Crystal & Symmetry & Theory & Result \\
\hline
ordered LiBr₀.₂₅Cl₀.₇₅ & Pm3̄m & DFT (PBE) & bulk modulus K 30 GPa \\
In2GaN3 & P-3m1 & DFT-LDA & theoretical band-gap energy 0.2 eV \\